Computed values

When LiTaCoGa (F4̄3m) is calculated with r2SCAN+rVV10, the atomic volume is 13 Å^3/atom.

We ran optPBE-vdW on a neutral As interstitial in Ga4N2PAs (Cm) (32-atom cell) and found that its density of states within about 0.4 eV of the Fermi energy is 0.170 states/eV per atom.

When a sheet of CoCl3 (C2/m) (1 layer) is calculated with HISS, the ionization potential is 8.9 eV.

We ran DFT (r2SCAN) on a (101)-oriented surface of Cu₂PS₄ (I4̄2m) (film thickness 13.8 Å) and found that its specific surface energy is 0.3 J/m².

When a neutral As-on-Sb antisite (next to 4 Al) in InAl3AsSb3 (Pm) (32-atom cell, from the pure elements) is calculated with SG4, the defect formation enthalpy ΔHf is -0.4 eV.

We ran hybrid DFT (HSE06) on the (11-20) surface of MgHgZn2S4 (R3m) (7.8 Å film) and found that its mean distance to the closest neighbouring atom is 2.339 Å, its geometric slab thickness excluding atomic radii is 6.545 Å and its shortest interatomic distance d_min is 2.252 Å.

When Hg_Al (next to 2 Ni and 6 Ru) in Ru₆NiAl₇ (R3̄) (substitution level 1/14) is calculated with hybrid DFT (HSE06) (remark: doubtful: it includes the strain energy of another functional's geometry), the substitution energy E_sub is 3.6 eV.

We ran evGW0@PBEsol on SrIn2O4 (P21/m) and found that its median optical transition energy is 9.821 eV.

We ran DFT (r2SCAN) on a (100)-oriented surface of GaAs (P4₂/mnm) (film thickness 10.4 Å) and found that its electron affinity is 4.0 eV. In experiments on GaAs (F-43m), the electron affinity is 4 eV (single crystal, (100) face, photoemission yield spectroscopy).

We ran DFT-PBEsol on HfNb₄C₃ (P6₃/mmc) and found that its ΔEf is -0.5 eV/atom.

We ran DFT (r2SCAN) on a (010)-oriented surface of ZrPd₂Si₂ (Cmc2₁) (film thickness 22.4 Å) and found that its specific surface energy is 2.0 J/m².

When a (100)-oriented surface of K2NiF4-type Ba₂ZrO₄ (film thickness 8.3 Å) is calculated with hybrid DFT (HSE06), the calculated smallest direct gap is 3.857 eV.

We ran PET-MAD-S 1.6 (machine-learned potential) on a (100)-oriented surface of Ag₂GaAl₆ (C2/m) (film thickness 4.2 Å) (remark: doubtful) and found that its specific surface energy is 1.1 J/m².

When Ti3Fe5RuSi2Ge (Cm) is calculated with BEEF-vdW, the modulus of rigidity (Hill average) is 136.1 GPa, the Young's modulus (Voigt–Reuss–Hill average) is 339.1 GPa, the highest phonon frequency at q = 0 for the cell used in the calculation is 383.1 cm⁻¹, the alloy formation enthalpy from the Imm2 parent compounds Ti₃Fe₅RuSi₃ and Ti₃Fe₅RuGe₃ is 0.444 meV atom⁻¹, the νH is 0.246 and the longitudinal acoustic velocity (polycrystalline average) is 7.356 km/s.

When MnRhCoGa (F4̄3m) is calculated with DFT-PBEsol, the ΔEf is -0.3 eV/atom.

We ran DFT-PBEsol on Pd substituting for Ru in Ru3Pt (P63/mmc) (1 in 18) and found that its substitution energy E_sub is 0.4 eV.